r2SCAN meta-GGA gives Ta2CrB2 in P4/mbm a critical temperature T<sub>c</sub> (Coulomb pseudopotential μ* = 0.10) of 0.00 K and a critical temperature T<sub>c</sub> (Coulomb pseudopotential μ* = 0.16) of 0.00 K.

r2SCAN meta-GGA predicts that As2 Zr1 in Pnma, #62 has a critical temperature T<sub>c</sub> (Coulomb pseudopotential μ* = 0.10) of 0.00 K and a critical temperature T<sub>c</sub> (Coulomb pseudopotential μ* = 0.16) of 0.00 K.

r2SCAN meta-GGA predicts that MgPdSn in F-43m has a critical temperature T<sub>c</sub> (Coulomb pseudopotential μ* = 0.10) of 0.19 K and a critical temperature T<sub>c</sub> (Coulomb pseudopotential μ* = 0.16) of 0.00 K.

r2SCAN meta-GGA predicts that As2 La1 Pt2 Sr1 in P-3m1, #164 has a critical temperature T<sub>c</sub> (Coulomb pseudopotential μ* = 0.10) of 0.00 K and a critical temperature T<sub>c</sub> (Coulomb pseudopotential μ* = 0.16) of 0.00 K.

r2SCAN meta-GGA gives Ge2 Sc1 in I4<sub>1</sub>/amd, #141 a critical temperature T<sub>c</sub> (Coulomb pseudopotential μ* = 0.10) of 2.8 K and a critical temperature T<sub>c</sub> (Coulomb pseudopotential μ* = 0.16) of 0.96 K.

r2SCAN meta-GGA predicts that S1 Zr3 in Cmcm, #63 has a critical temperature T<sub>c</sub> (Coulomb pseudopotential μ* = 0.10) of 0.87 K and a critical temperature T<sub>c</sub> (Coulomb pseudopotential μ* = 0.16) of 0.13 K.

r2SCAN meta-GGA gives Ge3 Sc1 in Cmcm, #63 a critical temperature T<sub>c</sub> (Coulomb pseudopotential μ* = 0.10) of 1.8 K and a critical temperature T<sub>c</sub> (Coulomb pseudopotential μ* = 0.16) of 0.45 K.

r2SCAN meta-GGA predicts that B3 C2 Y2 in Cmmm, #65 has a critical temperature T<sub>c</sub> (Coulomb pseudopotential μ* = 0.10) of 6.0 K and a critical temperature T<sub>c</sub> (Coulomb pseudopotential μ* = 0.16) of 2.1 K.

r2SCAN meta-GGA gives Ba3 Ir4 Sn4 in I-43m, #217 a critical temperature T<sub>c</sub> (Coulomb pseudopotential μ* = 0.10) of 1.0 K and a critical temperature T<sub>c</sub> (Coulomb pseudopotential μ* = 0.16) of 0.25 K.

r2SCAN meta-GGA predicts that Pt2Mo-type VNi<sub>2</sub> in Immm, #71 has a critical temperature T<sub>c</sub> (Coulomb pseudopotential μ* = 0.10) of 0.72 K and a critical temperature T<sub>c</sub> (Coulomb pseudopotential μ* = 0.16) of 0.00 K.

r2SCAN meta-GGA gives Ni1 P1 Zr2 in P2<sub>1</sub>/m, #11 a critical temperature T<sub>c</sub> (Coulomb pseudopotential μ* = 0.10) of 0.42 K and a critical temperature T<sub>c</sub> (Coulomb pseudopotential μ* = 0.16) of 0.00 K.

PBEsol+SOC predicts that Rh1 Sn1 Y1 in P-62m, #189 has a critical temperature T<sub>c</sub> (Coulomb pseudopotential μ* = 0.10) of 1.6 K and a critical temperature T<sub>c</sub> (Coulomb pseudopotential μ* = 0.16) of 0.56 K.

r2SCAN meta-GGA predicts that Al2 Ga2 La1 in I4/mmm, #139 has a critical temperature T<sub>c</sub> (Coulomb pseudopotential μ* = 0.10) of 1.9 K and a critical temperature T<sub>c</sub> (Coulomb pseudopotential μ* = 0.16) of 0.57 K.

r2SCAN meta-GGA gives ZrRhIn5 in P4/mmm a critical temperature T<sub>c</sub> (Coulomb pseudopotential μ* = 0.10) of 0.80 K and a critical temperature T<sub>c</sub> (Coulomb pseudopotential μ* = 0.16) of 0.15 K.

r2SCAN meta-GGA gives Ni1 Pd1 Si1 in P-62m, #189 a critical temperature T<sub>c</sub> (Coulomb pseudopotential μ* = 0.10) of 0.00 K and a critical temperature T<sub>c</sub> (Coulomb pseudopotential μ* = 0.16) of 0.00 K.

r2SCAN meta-GGA predicts that Pd3 Si1 in Pnma, #62 has a critical temperature T<sub>c</sub> (Coulomb pseudopotential μ* = 0.10) of 0.00 K and a critical temperature T<sub>c</sub> (Coulomb pseudopotential μ* = 0.16) of 0.00 K.